Relaxed structures from a DFT study of a free-standing 0.43 nm thick (10-11) film of TaSi2 (P6222); 11 atomic layers, both faces Si-terminated and cut 0.67 Å above the next Si layer

They can include metastable forms, forms that only their symmetry keeps from distorting, and reference structures, such as a clean host or a free molecule. Many lattices were held, and may come from another functional.

A film (8 Si and 3 Ta atoms), relaxed in PBEsol:
11
Lattice="4.7827 0 0 2.3914 7.7549 0 0 0 18.6" pbc="T T F"
Si 1.353 2.327 7.64
Si 5.775 4.734 7.762
Si 4.734 7.25 8.327
Ta 3.719 1.676 8.531
Si 3.518 4.192 8.681
Ta 2.336 6.466 9.3
Si 1.126 0.986 9.919
Ta 1.328 3.502 10.069
Si 4.734 5.683 10.273
Si 3.383 0.444 10.838
Si 3.744 2.851 10.96

A film (8 Si and 3 Ta atoms), relaxed in r2SCAN:
11
Lattice="4.7827 0 0 2.3914 7.7549 0 0 0 18.6" pbc="T T F"
Si 1.354 2.335 7.557
Si 5.718 4.67 7.754
Si 4.761 7.174 8.28
Ta 3.704 1.672 8.527
Si 3.567 4.187 8.862
Ta 2.327 6.466 9.3
Si 1.176 0.991 9.738
Ta 1.312 3.506 10.073
Si 4.761 5.759 10.32
Si 3.327 0.508 10.846
Si 3.745 2.843 11.043

A film (8 Si and 3 Ta atoms, net moment 0.8 μB), relaxed in r2SCAN:
11
Lattice="4.7827 0 0 2.3914 7.7549 0 0 0 18.6" pbc="T T F"
Si 1.355 2.329 7.557
Si 5.712 4.674 7.759
Si 4.761 7.176 8.28
Ta 3.705 1.672 8.53
Si 3.567 4.184 8.864
Ta 2.335 6.466 9.3
Si 1.176 0.993 9.736
Ta 1.314 3.506 10.07
Si 4.761 5.757 10.32
Si 3.32 0.504 10.841
Si 3.746 2.849 11.043
